DFT results

With r²SCAN with HSE06 band edges, we obtain for a Nb₃Au₂/O-terminated diamond (001) Schottky contact (remark: this method failed its lab check) an electron barrier of 3.18 eV and a hole barrier of 2.12 eV.
With r²SCAN with HSE06 band edges, we obtain for a VB/AlGaN₂ (000-1) Schottky contact (remark: this method failed its lab check) an electron barrier of 1.21 eV and a hole barrier of 2.97 eV.
Calculations on Im-3m Nb(110) on Pmn21 Cu3AsS4(010) with r²SCAN+rVV10 with HSE06 band edges (remark: this method failed a lab check: a barrier's change between two metals on one substrate) yield an electron barrier of 0.46 eV and a hole barrier of 0.51 eV.
With r²SCAN with HSE06 band edges, we obtain for a Ti₅Sn₃/6H-SiC (000-1) Schottky contact (remark: this method failed its lab check) an electron barrier of 1.09 eV and a hole barrier of 1.82 eV.
Calculations on a Ta/SiGe (001) Schottky contact with r²SCAN with HSE06 band edges (remark: this method failed a lab check: a barrier's change between two contacts on one III–V crystal; this method failed a lab check: a barrier's change between two nitrides or other such compounds on Si or Ge) yield an electron barrier of 0.56 eV and a hole barrier of 0.48 eV.
Calculations on cubic TiW (100) [bcc (100)]/orthorhombic Mg₂PN₃ (100) with r²SCAN+rVV10 with HSE06 band edges (remark: this method failed a lab check: a barrier's change between two metals on one substrate) yield an electron barrier of 2.25 eV and a hole barrier of 2.90 eV.
With r²SCAN with HSE06 band edges, we obtain for a CrP₂/ZnO (000-1) Schottky contact (remark: this method failed its lab check) an electron barrier of 0.11 eV and a hole barrier of 2.39 eV.
Calculations on the Sn (100)/Sn-terminated CaSnO₃ (010) interface with r²SCAN+rVV10 with HSE06 band edges yield an electron barrier of 1.13 eV.
Calculations on W (110) (Im-3m)/cubic GaSb (110) with r²SCAN+rVV10 with HSE06 band edges (remark: this method failed a lab check: a barrier's change between two metals on one substrate) yield an electron barrier of 0.19 eV and a hole barrier of 0.42 eV.
Calculations on a Pd₂Si/4H-SiC (000-1) Schottky contact with r²SCAN with HSE06 band edges (remark: this method failed its lab check) yield an electron barrier of 0.93 eV and a hole barrier of 2.21 eV.
Calculations on a Hf₂Si/AlGaN₂ (000-1) Schottky contact with r²SCAN with HSE06 band edges (remark: this method failed its lab check) yield an electron barrier of 1.45 eV and a hole barrier of 2.73 eV.
Calculations on rhombohedral PdCoO₂ (0001)/orthorhombic ZrO₂ (210) with r²SCAN+rVV10 with HSE06 band edges (remark: this method failed a lab check: a barrier's change between two metals on one substrate) yield an electron barrier of 1.88 eV and a hole barrier of 3.62 eV.